LaScTaIr₂ in No. 119; DFT-r2SCAN; ε2^inter(3 eV) 14; ε2^inter(5 eV) 13